First-principles data

Cd2Ga8Sb8TeS (space group Pm) / HSE06 / ΔE_mix vs. R3m CdGa4Sb4S and R3m CdGa4Sb4Te: 0.255 meV per atom